## BaTiH4 in R-3m
PBEsol results
heat of formation: -0.3 eV/atom

## Co2NiAg3 in P3m1
MGGAC results
net spin moment: 0.7 μ_B/atom

## V3Co in Pm-3n, +2% uniaxial strain along [110]
HSE03 results
remark: doubtful: the average over energy may be far from the value at the Fermi level itself, and can even change the other way
average DOS within approximately ±0.2 eV of the Fermi level: 0.410 states/eV per atom

## C3H6Te in P2_1/c
HSE06+D3(BJ) results
remark: doubtful: it includes the strain energy of another functional's geometry
heat of formation: 0.1 eV/atom

## C4Br6 in C2/m
PBEsol+D3(BJ) results
remark: doubtful
electron effective mass: 1.69 m_e

## GeS2 in P41212
GW (G₀W₀@HSE06) results
computed E_gap: 3.6 eV
expt.: GeS2 (phase not stated): band gap = 3.4 eV

## CB4Cl6O in R3m
rev-vdW-DF2 results
remark: doubtful
direction-averaged hole mass m_h (harmonic mean): 5.583 m_e

## AlAsSiS in P3m1
LDA results
median of the optical transition energies: 4.542 eV

## Li2MgCdF6 in P4/mmm
PET-MAD-S 1.6+D3(BJ) (machine-learned potential) results
lowest zone-center optical phonon frequency (negative if imaginary): -256.6 cm⁻¹

## Ga4Al3In3P4Sb6 in Cm, at 1.5 GPa
HSE06 results
lattice parameter a: 34.52 Å
cell length b: 4.200 Å
cell parameter along the c axis: 7.270 Å
calculated density: 4.923 g/cm^3
mean distance to the closest neighbouring atom: 2.487 Å
d_min(Ga–first shell): 2.353 Å

## NiPtBi3 in P21/m, -0.75% uniaxial strain along [001]
LDA results
average DOS within approximately ±0.2 eV of the Fermi level: 0.524 states/eV per atom

## chromium sulfide chloride (CrSCl) in Pmmn, -0.5% biaxial strain in the (001) plane
PBEsol+DMFT results
largest screened d-shell local moment in the paramagnetic phase: 3.113 μ_B
maximum instantaneous local moment of a d shell: 3.313 μ_B

## Sr3SnF2 in Cmcm, at 1 GPa
GW (G₀W₀@PBEsol) results
computed E_gap: 1.5 eV

## Bi6O8S in R-3
PBEsol results
electron effective mass: 0.39 m_e

## Si2C3 in Imma, +2.4% biaxial strain in the (010) plane
r²SCAN+D3(BJ) results
E_strained − E_unstrained: 23.82 meV/atom
mean in-plane stress (negative in compression): 13.95 GPa

## TiN2O6F2 in P-3m1
HSE06+D3 results
electron effective mass: 0.97 m_e